formula & space group & system & method & remark & closest copper–fluorine distance, charge state -3 [Å] & distance of the Cu atom from the lattice site, charge -3 [Å] \\
\hline
rutile magnesium fluoride & P42/mnm, No. 136 & Cu_Mg & DD-RSH-CAM & this charge state isn't settled & 2.30 & 1.48 \\